r2SCAN+rVV10//rev-vdW-DF2 run on reaction Ir(C2H4)2(acac)* → Ir(C2H4)(acac)* + C2H4* on Ir(111) precovered with 6.2 CH3 per nm², 1.61 nm² cell, acac: acetylacetonate (remark: the same calculation in rev-vdW-DF2 missed its lab check on clean surfaces' barriers; a lower path may have been missed; no saddle was found on the path) finished: ΔE_max of the proposed path vs. adsorbed reactant = 1.06 eV, E_max(proposed path) − E(gas-phase reactant) = 0.20 eV
r2SCAN+rVV10//rev-vdW-DF2 run on O2* → 2 O* on O-precovered Rh(211) (7.5 O/nm²), slab cell with a surface area of 1.07 nm² (remark: the same calculation in rev-vdW-DF2 missed its lab check on clean surfaces' barriers; an adsorbed state may be short-lived; the layer rearranges into a higher form than its reference, and a lower one may exist; no saddle, as the path falls straight to the products; the slab's lower magnetic state isn't used; the top lies below the separated reactants or products) finished: ΔE_max of the proposed path vs. adsorbed reactant = -0.02 eV
optB88-vdW//rev-vdW-DF2 run on Si2H6* → 2 SiH3* on F-precovered Mo(110) (7.1 F/nm²), slab cell with a surface area of 1.12 nm² (remark: the same calculation in rev-vdW-DF2 missed its lab check on clean surfaces' barriers; the layer rearranges into a higher form than its reference, and a lower one may exist; an adsorbate has partly split; an adsorbed state may be short-lived; it may split as it lands; no saddle, and the path may rise further) finished: ΔE_max of the proposed path vs. adsorbed reactant = 0.28 eV